| Crystal | Case | Method | Remark | Result |
|---|---|---|---|---|
| gaseous CoCl(CO)2 | name: dicarbonylchlorocobalt | ωB97M-V//ωB97X-D3(BJ) | spin-contaminated | proportion of Co 3d character in the extra electron's orbital in the optimised anion structure 89 %; proportion of Co 4s character in the extra electron's orbital in the optimised anion structure 10 %; r_rms of the extra electron's orbital in the relaxed anion 1.0 Å |
| monoclinic HfO2 | substitutional iridium on the hafnium site (Ir_{Hf}), ground-state configuration in each charge state | r2SCAN meta-GGA | not checked against measurements | V_rel (q = -1, EF = VBM) 2.2 Å^3; defect relaxation volume in charge state -1 at EF = E_CBM 1.3 Å^3; rate of change of the formation energy with equibiaxial tensile strain in (001), charge -1, Fermi level at the top of the valence band 19 meV/%; strain derivative of the defect formation energy under uniaxial tension along [100], charge state -1, Fermi level at the VBM -60 meV/% |